Relaxed structures from a DFT study of these cases:
- H2 adsorbed on amorphous HfO2 with 6.7 OH per nm², carrying the product of O-H* + Ru(dmpd)2 → O-Ru(dmpd)* + Hdmpd
- the reaction Ru(dmpd)* + H2 → RuH* + Hdmpd on amorphous HfO2 with 6.7 OH per nm², carrying the product of O-H* + Ru(dmpd)2 → O-Ru(dmpd)* + Hdmpd
- the reaction Ru(dmpd)* + H2 → RuH(dmpd)* + H* (with that H on an atom that held the fragment) on amorphous HfO2 with 6.7 OH per nm², carrying the product of O-H* + Ru(dmpd)2 → O-Ru(dmpd)* + Hdmpd

They can include metastable forms and reference structures, such as a clean host or a free molecule. Learned potentials proposed many of the starting structures, and made any amorphous part.

A slab (C7H24Hf28O63Ru), relaxed in r2SCAN+rVV10 with the first 49 atoms held:
123
Lattice="11.0452 0 0 -0.3012 10.8186 0 0 0 30" pbc="T T F"
H 3.936 6.808 6
O 4.147 7.473 6.655
H 0.503 1.544 7.021
H 2.618 3.776 7.005
O 1.034 0.885 7.479
O 1.971 3.436 7.627
H 6.892 8.544 7.691
O 1.544 9.102 7.87
O 9.528 8.735 8.066
Hf 3.057 7.979 8.209
H 4.377 10.627 8.22
O 2.018 6.307 8.3
O 4.565 9.685 8.312
O 6.901 8.257 8.61
Hf -0.088 9.996 8.559
O 10.165 4.413 8.75
Hf 2.333 1.742 8.914
O 4.261 1.958 8.916
Hf 1.026 4.792 8.981
H 6.879 6.044 8.958
O 9.872 0.572 9.287
O 6.962 5.309 9.578
O 7.571 2.533 9.751
Hf 8.725 8.243 9.782
O 1.72 0.124 9.932
Hf 5.617 9.168 10.042
O 1.548 3.061 10.13
Hf 8.717 4.309 10.109
O 3.958 7.954 10.117
Hf 5.618 2.347 10.356
O 9.403 6.454 10.389
O 10.53 9.066 10.431
O 5.564 0.263 10.567
Hf 8.797 1.012 10.78
O 7.66 9.826 10.836
O 0.983 5.385 10.872
O 5.046 4.194 10.951
O 6.887 7.56 10.973
O 9.74 2.813 11.216
Hf 6.206 5.764 11.69
O 1.466 8.172 11.661
Hf 0.733 10.249 11.7
Hf -0.152 6.857 11.828
Hf 0.517 3.438 11.92
O 7.726 4.499 11.956
O 4.279 2.079 12.061
O 6.846 1.814 12.203
Hf 3.387 7.977 12.179
O 5.192 9.052 12.168
O 9.967 0.163 12.259
O 0.987 1.482 12.345
O 4.176 6.119 12.336
O 2.795 10.182 12.55
Hf 5.149 0.3 12.641
O 10.297 5.044 12.601
Hf 7.392 8.693 12.742
Hf 4.028 3.984 12.789
O 9.417 8.098 12.81
O 2.076 3.912 13.142
O 6.769 6.883 13.455
O 6.705 10.458 13.477
Hf 7.49 3.136 13.596
O 5.798 4.285 13.577
O 0.461 9.912 13.736
O 0.411 6.869 13.925
Hf 10.79 1.062 13.988
O 8.866 1.732 14.248
O -0.072 3.158 14.221
O 3.024 8.123 14.254
O 4.44 0.162 14.529
Hf 10.246 5.158 14.588
O 8.293 4.721 14.811
H 5.747 5.015 14.793
Hf 10.178 8.607 14.762
Hf 2.274 10.111 14.761
O 7.924 8.752 14.866
O 3.197 5.221 14.996
Hf 7.897 0.149 15.127
O 1.565 1.233 15.075
O 6.575 1.881 15.067
O 3.9 2.88 15.096
Hf 1.859 3.328 15.128
Hf 7.465 6.679 15.364
Hf 1.941 6.811 15.384
O 9.614 10.521 15.39
O 9.497 6.847 15.635
O 5.82 5.461 15.72
O 0.76 5.041 15.833
O 1 8.628 15.875
Hf 4.924 1.439 16.088
Hf 4.232 4.659 16.727
O 6.168 10.694 16.656
O 3.126 10.766 16.715
H 5.896 9.79 16.867
O 6.801 7.45 17.145
O 2.417 3.548 17.198
O 3.002 6.43 17.195
H 2.807 0.055 17.442
O 5.147 2.925 17.468
H 1.739 4.102 17.602
H 7.38 8.081 17.582
H 7.805 1.523 17.654
H 3.135 6.94 17.996
H 9.031 2.791 18.08
H 5.805 6.22 18.159
C 8.074 2.341 18.317
O 5.301 5.403 18.36
H 9.185 4.558 18.527
Ru 6.585 3.776 18.727
H 8.16 6.044 18.665
C 8.284 4.999 18.939
H 6.524 0.372 19.196
C 7.599 2.169 19.648
C 6.915 0.897 20.069
C 7.788 4.653 20.23
C 7.538 3.284 20.548
H 7.629 0.227 20.561
H 6.898 6.564 20.608
H 6.094 1.084 20.764
C 7.27 5.706 21.17
H 6.992 3.108 21.473
H 6.46 5.331 21.798
H 8.072 6.064 21.823

A slab (H14Hf28O63Ru), relaxed in r2SCAN+rVV10 with the first 49 atoms held:
106
Lattice="11.0452 0 0 -0.3012 10.8186 0 0 0 30" pbc="T T F"
H 3.936 6.808 6
O 4.147 7.473 6.655
H 0.503 1.544 7.021
H 2.618 3.776 7.005
O 1.034 0.885 7.479
O 1.971 3.436 7.627
H 6.892 8.544 7.691
O 1.544 9.102 7.87
O 9.528 8.735 8.066
Hf 3.057 7.979 8.209
H 4.377 10.627 8.22
O 2.018 6.307 8.3
O 4.565 9.685 8.312
O 6.901 8.257 8.61
Hf -0.088 9.996 8.559
O 10.165 4.413 8.75
Hf 2.333 1.742 8.914
O 4.261 1.958 8.916
Hf 1.026 4.792 8.981
H 6.879 6.044 8.958
O 9.872 0.572 9.287
O 6.962 5.309 9.578
O 7.571 2.533 9.751
Hf 8.725 8.243 9.782
O 1.72 0.124 9.932
Hf 5.617 9.168 10.042
O 1.548 3.061 10.13
Hf 8.717 4.309 10.109
O 3.958 7.954 10.117
Hf 5.618 2.347 10.356
O 9.403 6.454 10.389
O 10.53 9.066 10.431
O 5.564 0.263 10.567
Hf 8.797 1.012 10.78
O 7.66 9.826 10.836
O 0.983 5.385 10.872
O 5.046 4.194 10.951
O 6.887 7.56 10.973
O 9.74 2.813 11.216
Hf 6.206 5.764 11.69
O 1.466 8.172 11.661
Hf 0.733 10.249 11.7
Hf -0.152 6.857 11.828
Hf 0.517 3.438 11.92
O 7.726 4.499 11.956
O 4.279 2.079 12.061
O 6.846 1.814 12.203
Hf 3.387 7.977 12.179
O 5.192 9.052 12.168
O 9.976 0.175 12.256
O 4.179 6.126 12.346
O 1.001 1.493 12.355
Hf 5.156 0.3 12.64
O 10.287 5.045 12.596
O 2.789 10.191 12.555
Hf 7.386 8.689 12.747
Hf 4.03 3.959 12.813
O 9.412 8.107 12.814
O 2.064 4 13.146
O 6.776 6.88 13.458
O 6.716 10.461 13.476
Hf 7.482 3.149 13.588
O 5.803 4.317 13.591
O 0.453 9.915 13.735
O 0.406 6.869 13.916
Hf 10.787 1.069 13.991
O -0.06 3.161 14.211
O 8.863 1.748 14.266
O 3.013 8.119 14.251
O 4.48 0.068 14.539
Hf 10.252 5.154 14.58
O 8.295 4.73 14.817
H 5.716 5.038 14.828
Hf 10.164 8.617 14.758
Hf 2.267 10.1 14.76
O 3.856 2.799 14.871
O 7.909 8.746 14.887
O 6.547 1.898 15.022
Hf 7.884 0.168 15.134
O 1.547 1.232 15.093
Hf 1.879 3.328 15.111
O 3.227 5.236 15.082
Hf 7.488 6.668 15.369
Hf 1.919 6.817 15.371
O 9.6 10.526 15.387
O 9.515 6.849 15.629
O 0.765 5.042 15.824
O 5.805 5.496 15.751
O 0.994 8.634 15.868
Hf 4.871 1.467 15.999
O 6.505 0.022 16.714
O 3.101 10.798 16.701
Hf 4.226 4.828 16.842
H 5.965 9.972 17.059
O 2.452 3.592 17.19
O 2.896 6.509 17.24
O 6.942 7.331 17.238
H 2.757 0.154 17.393
O 5.033 2.915 17.409
H 1.724 4.144 17.508
H 7.582 7.845 17.737
H 7.244 4.241 17.989
H 3.031 7.078 18
H 5.891 6.408 18.126
O 5.189 5.783 18.482
Ru 5.941 3.96 18.786
